Computed values

At the r2SCAN+rVV10 level, one K atom on free-standing monolayer 1H-MoS2 with a 21.8° tilt boundary of pentagons and heptagons, with S-S bonds (where it lands) shows a Bader partial charge of potassium of 0.90 e and a shortest K-S distance of 3.11 angstrom. According to r2SCAN+rVV10, one K atom on a substrate-free 1H-WSe$_2$ single layer with an isolated Se vacancy in the upper atomic plane of Se (where it lands from above) has a Bader partial charge of potassium of 0.86 e, a K magnetic moment (Hirshfeld) of 0.01 Bohr magnetons, a net spin moment of 1 Bohr magnetons, a shortest K-Se distance of 3.48 angstrom and a shortest K-W distance of 3.71 angstrom.